Calculated properties

## CdHg4S5 [I-4m2]
DFT-LDA results
formation energy per atom: -0.4 eV/atom